Computed values

Within GGA-PBEsol, BaVO3 (Pm-3m) is found to have a C44 of 134.7 GPa, a Poisson's ratio (Voigt–Reuss–Hill average) of 0.238, a longitudinal sound velocity vl (polycrystalline) of 7.293 km s⁻¹, a transverse sound velocity vt of the polycrystalline aggregate of 4.273 km s⁻¹ and an elastic Debye temperature θD of 616.0 K.